Task: estimate the ωB97M-V//ωB97X-D3(BJ) result for gaseous Co(iPr-amd)2 (name: bis(N,N'-diisopropylacetamidinato)cobalt).
Answer: ground-state 2S + 1 value 4

Task: estimate the ωB97M-V//ωB97X-D3(BJ) result for gaseous RhO(hfac)(CO) (hfac: hexafluoroacetylacetonate).
Answer: 2S + 1 of the lowest-energy spin state 3

Q: What does ωB97M-V//ωB97X-D3(BJ) give for gaseous WBr3I2?
A: The 2S + 1 of the lowest-energy spin state is 2.